YZnGe (P6_3/mmc, no. 194); r2SCAN with spin–orbit coupling (remark: The undoped crystal's own electrons and holes change the coefficient by 10 μV/K or more up to 10²¹ per cm³ at 300 K, up to 10²¹ at 600 K and up to 10²¹ at 900 K, and the second set's often at heavier doping and lower temperature too. Those values, of which some even have their sign reversed, hang on the overlap, and on giving electrons and holes the same relaxation time. r2SCAN can close a real gap. HSE06 gives these bands no gap); S_c (undoped, 300 K): 0 uV/K; S_c (undoped, 600 K): 4 uV/K; S_c (undoped, 900 K): 9 uV/K
I4/mmm VNi3(001) on Pbca ZnSb(100); r2SCAN+rVV10 with HSE06 band edges (remark: this method failed a lab check: a barrier's change between two metals on one substrate); Schottky barrier height for electrons: 0.29 eV; Schottky barrier height for holes: 0.28 eV
InAl2N3 (Cc); r²SCAN (remark: signs depend on the cell's orientation); SHG coefficient d31: 1.54 pm/V; SHG coefficient d32: 1.45 pm/V; SHG coefficient d12: -1.39 pm/V; SHG coefficient d33: 1.32 pm/V; SHG coefficient d11: 1.20 pm/V; SHG coefficient d13: 0.16 pm/V
Ba2AuSe (Cmcm, no. 63), gold-197 Mössbauer spectra; r2SCAN+rVV10; Au quadrupole splitting: 1.42 mm/s; electric field gradient (EFG) V_zz at gold nuclei: 13.4 ×10²¹ V/m²; η_Q(Au): 0.07
Ca2Pd3AuSb4 (P-4m2, no. 115), gold-197 Mössbauer spectra; r²SCAN; Au quadrupole splitting: -0.40 mm/s; electric field gradient (EFG) V_zz at gold nuclei: -3.73 ×10²¹ V/m²; η_Q(Au): 0.00
SrCaAuGa (Amm2); r²SCAN; electric field gradient (EFG) V_zz at gold nuclei: 33.2 ×10²¹ V/m²; η_Q(Au): 0.44; absolute value of eQV_zz/h at the gold nucleus: 439 MHz; highest NQR transition frequency for Au: 226 MHz
Mg4Au2Ge (R-3m, no. 166), gold-197 Mössbauer spectra; r²SCAN; Au quadrupole splitting: 0.18 mm/s; electric field gradient (EFG) V_zz at gold nuclei: 1.69 ×10²¹ V/m²; η_Q(Au): 0.00
CsTlOsCl6 (C2, no. 5); r2SCAN+rVV10 shifted to the HSE06 gap; index of refraction n for 589 nm light: 1.41; linear absorption coefficient (direct transitions, 589 nm): 6.2 per μm